Simulation summary

## gas-phase reaction CHCF → CHC + F
a collision-limit estimate on r²SCAN-D4//PBE0-D3(BJ) with Lindemann falloff results
remark: not checked against measurements
log10 of an upper bound on the rate constant in s⁻¹ (300 °C, in 100 Pa of N2): -35.2

## gas-phase reaction MoCl5 → MoCl4 + Cl
a collision-limit estimate on ωB97M(2)//PBE0-D3(BJ) with Lindemann falloff results
remark: not checked against measurements
log10 of an upper bound on the rate constant in s⁻¹ (300 °C, in 100 Pa of N2): -1.0

## gas-phase reaction CH3CH(CH3)NCHCHNC(CH2)CH3 → CH3CHNCHCHNC(CH2)CH3 + CH3
a collision-limit estimate on ωB97M-V//PBE0-D3(BJ) with Lindemann falloff results
remark: not checked against measurements
log10 of an upper bound on the rate constant in s⁻¹ (300 °C, in 100 Pa of N2): -8.0

## the gas-phase reaction N2H4 → 2 NH2
a collision-limit estimate on r²SCAN-D4//PBE0-D3(BJ) with Lindemann falloff results
remark: not checked against measurements
log10 of an upper bound on the rate constant in s⁻¹ (300 °C, in 100 Pa of N2): -9.0

## the gas-phase reaction CH3NH2 → CH2NH2 + H
a collision-limit estimate on CCSD(T)//PBE0-D3(BJ) with Lindemann falloff results
remark: not checked against measurements
log10 of an upper bound on the rate constant in s⁻¹ (300 °C, in 100 Pa of N2): -19.4

## gas-phase reaction Si(CH3)3(N(CH3)2) → Si(CH3)3(NCH3) + CH3
a collision-limit estimate on r²SCAN-D4//PBE0-D3(BJ) with Lindemann falloff results
remark: not checked against measurements
log10 of an upper bound on the rate constant in s⁻¹ (300 °C, in 100 Pa of N2): -8.8

## the gas-phase reaction AlH(CH3)I → Al(CH3)I + H
a collision-limit estimate on ωB97M-V//PBE0-D3(BJ) with Lindemann falloff results
remark: not checked against measurements
log10 of an upper bound on the rate constant in s⁻¹ (300 °C, in 100 Pa of N2): -15.9

## the gas-phase reaction CF3CHCHC(CF3)O → CF2CHCHC(CF3)O + F
a collision-limit estimate on PBE0-D3(BJ) with Lindemann falloff results
remark: not checked against measurements
log10 of an upper bound on the rate constant in s⁻¹ (300 °C, in 100 Pa of N2): -19.8

## gas-phase reaction cyclo[CH(SiH3)CHCHCHCH] → cyclo[C(SiH3)CHCHCHCH] + H
a collision-limit estimate on PBE0-D3(BJ) with Lindemann falloff results
remark: not checked against measurements
log10 of an upper bound on the rate constant in s⁻¹ (300 °C, in 100 Pa of N2): -13.5

## gas-phase reaction MoOI3 → MoI3 + O
a collision-limit estimate on ωB97M(2)//PBE0-D3(BJ) with Lindemann falloff results
remark: not checked against measurements
log10 of an upper bound on the rate constant in s⁻¹ (300 °C, in 100 Pa of N2): -40.5

## gas-phase reaction CH3C(CH2)CCH → CH2C(CH2)CCH + H
a collision-limit estimate on CCSD(T)//PBE0-D3(BJ) with Lindemann falloff results
remark: not checked against measurements; the program warned about an electronic state
log10 of an upper bound on the rate constant in s⁻¹ (300 °C, in 100 Pa of N2): -18.5

## gas-phase reaction cyclo[C(CH3)(SiH3)CHCHCHCH] → MeCp + SiH3
a collision-limit estimate on r²SCAN-D4//PBE0-D3(BJ) with Lindemann falloff results
remark: not checked against measurements
log10 of an upper bound on the rate constant in s⁻¹ (300 °C, in 100 Pa of N2): -3.1

## gas-phase reaction SiH3CH2CHCH2 → SiH3CHCHCH2 + H
a collision-limit estimate on ωB97M-V//PBE0-D3(BJ) with Lindemann falloff results
remark: not checked against measurements
log10 of an upper bound on the rate constant in s⁻¹ (300 °C, in 100 Pa of N2): -15.9

## gas-phase reaction Ru(CH3)Cp(CO)2 → Ru(CH3)(CO)2 + Cp
a collision-limit estimate on PBE0-D3(BJ) with Lindemann falloff results
remark: not checked against measurements
log10 of an upper bound on the rate constant in s⁻¹ (300 °C, in 100 Pa of N2): -15.4

## the gas-phase reaction Al(CH3CH(CH2)CH3)2Cp → Al(CH3CH(CH2)CH3)(CH3CHCH2)Cp + CH3
a collision-limit estimate on r²SCAN-D4//PBE0-D3(BJ) with Lindemann falloff results
remark: not checked against measurements
log10 of an upper bound on the rate constant in s⁻¹ (300 °C, in 100 Pa of N2): -7.6

## gas-phase reaction Ir(acac)(cod) → Ir(CH3)(cod) + CH3C(O)CHCO, acac: acetylacetonate, cod: 1,5-cyclooctadiene
transition-state theory on r²SCAN-D4//PBE0-D3(BJ) with Lindemann falloff results
remark: the same calculation in ωB97M-V missed its lab check on main-group rates; the saddle lies below the separated products; a bond opens before this saddle, over an unknown barrier
log10 of an upper bound on the rate constant in s⁻¹ (300 °C, in 100 Pa of N2): -6.9

## gas-phase reaction SiI3OCH(CH2N(CH3)2)(CH3) → SiI2OCH(CH2N(CH3)2)(CH3) + I
a collision-limit estimate on r²SCAN-D4//PBE0-D3(BJ) with Lindemann falloff results
remark: not checked against measurements
log10 of an upper bound on the rate constant in s⁻¹ (300 °C, in 100 Pa of N2): -4.5

## gas-phase reaction CH2CHCHCH2 → CH2CHCCH2 + H
a collision-limit estimate on ωB97M-V//PBE0-D3(BJ) with Lindemann falloff results
remark: not checked against measurements
log10 of an upper bound on the rate constant in s⁻¹ (300 °C, in 100 Pa of N2): -20.2

## gas-phase reaction CH3C(CH2)OH → CH3C(CH2)O + H
a collision-limit estimate on CCSD(T)//PBE0-D3(BJ) with Lindemann falloff results
remark: not checked against measurements
log10 of an upper bound on the rate constant in s⁻¹ (300 °C, in 100 Pa of N2): -15.2

## gas-phase reaction AlH(CH3)F → AlH(CH3) + F
a collision-limit estimate on PBE0-D3(BJ) with Lindemann falloff results
remark: not checked against measurements
log10 of an upper bound on the rate constant in s⁻¹ (300 °C, in 100 Pa of N2): -41.4

## gas-phase reaction CHCCHCHCHO → CHCHCCH + HCO
a collision-limit estimate on ωB97M-V//PBE0-D3(BJ) with Lindemann falloff results
remark: not checked against measurements
log10 of an upper bound on the rate constant in s⁻¹ (300 °C, in 100 Pa of N2): -18.1

## gas-phase reaction Al(CH3CH(CH3)O)(N(CH3)2)2 → Al(CH3CH(CH3)O)(N(CH3)2) + N(CH3)2
a collision-limit estimate on ωB97M(2)//PBE0-D3(BJ) with Lindemann falloff results
remark: not checked against measurements
log10 of an upper bound on the rate constant in s⁻¹ (300 °C, in 100 Pa of N2): -14.8

## the gas-phase reaction Ir(MeCp)(cod) → Ir(cod) + MeCp, cod: 1,5-cyclooctadiene
a collision-limit estimate on PBE0-D3(BJ) with Lindemann falloff results
remark: not checked against measurements
log10 of an upper bound on the rate constant in s⁻¹ (300 °C, in 100 Pa of N2): -20.9

## gas-phase reaction Al(CH3CH(CH2)CH3)2(N(CH3)2) → Al(CH3CH(CH2)CH3)(N(CH3)2) + CH3CH(CH2)CH3
a collision-limit estimate on r²SCAN-D4//PBE0-D3(BJ) with Lindemann falloff results
remark: not checked against measurements
log10 of an upper bound on the rate constant in s⁻¹ (300 °C, in 100 Pa of N2): -6.8

## gas-phase reaction AlBrI2 → AlI2 + Br
a collision-limit estimate on PBE0-D3(BJ) with Lindemann falloff results
remark: not checked against measurements
log10 of an upper bound on the rate constant in s⁻¹ (300 °C, in 100 Pa of N2): -21.6

## the gas-phase reaction CH2CHOH → CH2CHO + H
a collision-limit estimate on ωB97M(2)//PBE0-D3(BJ) with Lindemann falloff results
remark: not checked against measurements
log10 of an upper bound on the rate constant in s⁻¹ (300 °C, in 100 Pa of N2): -16.3

## gas-phase reaction CoCp2 → Co + [CH]1[CH][CH][CH]([CH]2[CH][CH][CH][CH]2)[CH]1
transition-state theory on ωB97M(2)//PBE0-D3(BJ) with Lindemann falloff results
remark: the same calculation in ωB97M-V missed its lab check on main-group rates; the saddle lies below the separated products; far from the other functionals; a ground state's spin is unsure; a bond opens before this saddle, over an unknown barrier; the products need a change of spin
log10 of an upper bound on the rate constant in s⁻¹ (300 °C, in 100 Pa of N2): -32.0

## gas-phase reaction Ru(EtCp)2 → Ru(EtCp) + EtCp
a collision-limit estimate on ωB97M(2)//PBE0-D3(BJ) with Lindemann falloff results
remark: not checked against measurements; far from the other functionals
log10 of an upper bound on the rate constant in s⁻¹ (300 °C, in 100 Pa of N2): -35.1

## gas-phase reaction cyclo[C(CH2CH3)(SiI3)CHCHCHCH] → cyclo[C(CH2CH3)(SiI2)CHCHCHCH] + I
a collision-limit estimate on CCSD(T)//PBE0-D3(BJ) with Lindemann falloff results
remark: not checked against measurements
log10 of an upper bound on the rate constant in s⁻¹ (300 °C, in 100 Pa of N2): -9.3

## gas-phase reaction CH3C(CH2)NCH2 → CH3CCH2 + CH2N
a collision-limit estimate on r²SCAN-D4//PBE0-D3(BJ) with Lindemann falloff results
remark: not checked against measurements
log10 of an upper bound on the rate constant in s⁻¹ (300 °C, in 100 Pa of N2): -10.3

## the gas-phase reaction CH3C(O)CHCO → CH3C(CH)O + CO
a collision-limit estimate on ωB97M(2)//PBE0-D3(BJ) with Lindemann falloff results
remark: not checked against measurements; a ground state's spin is unsure; the products need a change of spin
log10 of an upper bound on the rate constant in s⁻¹ (300 °C, in 100 Pa of N2): -10.4

## the gas-phase reaction NbI4 → NbI3 + I
a collision-limit estimate on PBE0-D3(BJ) with Lindemann falloff results
remark: not checked against measurements
log10 of an upper bound on the rate constant in s⁻¹ (300 °C, in 100 Pa of N2): -9.0